{"formula": "gaseous NHF", "case": "name: fluorohydridonitrogen", "xc": "CCSD(T)//ωB97X-D3(BJ)", "remark": "not checked against measurements; a ground state's spin is unsure; spin-contaminated", "adiabatic ionization energy [eV]": 11.72}
{"formula": "gaseous IrOF3", "case": "name: trifluorooxoiridium", "xc": "CCSD(T)//ωB97X-D3(BJ)", "remark": "not checked against measurements", "adiabatic ionization energy [eV]": 11.52, "vertical electron affinity [eV]": 3.25}
{"formula": "gaseous CFCl2", "case": "name: dichlorofluoromethyl radical", "xc": "PBE0-D3(BJ)//ωB97X-D3(BJ)", "adiabatic ionization energy [eV]": 8.23}
{"formula": "gaseous B(NH2)3", "case": "name: triaminoborane", "xc": "B2GP-PLYP-D3(BJ)//ωB97X-D3(BJ)", "remark": "not checked against measurements", "adiabatic ionization energy [eV]": 8.95}
{"formula": "gaseous RhF5", "case": "name: rhodium pentafluoride", "xc": "ωB97M-V//ωB97X-D3(BJ)", "remark": "not checked against measurements", "adiabatic ionization energy [eV]": 12.98, "vertical electron affinity [eV]": 5.57, "adiabatic electron affinity [eV]": 6.04, "anion vertical detachment energy [eV]": 6.34}
{"formula": "gaseous SeMe(iPr)", "case": "name: isopropyl(methyl)selenium", "xc": "r2SCAN-D4//ωB97X-D3(BJ)", "remark": "not checked against measurements", "adiabatic ionization energy [eV]": 7.91}
{"formula": "gaseous GeBr3I", "case": "name: tribromoiodogermane", "xc": "CCSD(T)//ωB97X-D3(BJ)", "remark": "not checked against measurements", "adiabatic ionization energy [eV]": 9.76, "adiabatic electron affinity [eV]": 2.33}
{"formula": "gaseous Ge", "case": "name: germanium atom", "xc": "ωB97M-V//ωB97X-D3(BJ)", "remark": "not checked against measurements; an atom's spin-orbit lowering may be too small", "adiabatic ionization energy [eV]": 7.66}